crystal	symmetry	case	functional	remark	surface energy [J m⁻²]
BaMgAl2Si	Imm2	(100) surface, 9.0 Å film	rev-vdW-DF2	doubtful: it includes the strain energy of another functional's geometry	0.82